First-principles data

| Crystal | System | Theory | Remark | Relative electronic energy of the singlet (quintet = 0) [eV] |
|---|---|---|---|---|
| gaseous RhCl2⁺ | quintet, cation of: rhodium dichloride | B2GP-PLYP-D3(BJ)//ωB97X-D3(BJ) | the singlet is spin-contaminated, so the true gap may differ much; a ground state's spin is unsure | 0.36 |